Computed values

Crystal, Symmetry, System, Theory, Quantum efficiency at 193 nm [%], Saturation current density [A/cm²]
InB3O6, R-3, "wavelength: 193, thickness: 1200, diameter: 40, bias: 3, gap: HSE06, bands: semilocal", "a photodiode's simulation (drift-diffusion, with HSE06's gap and AMSET on r2SCAN's bands)", 94, 547.6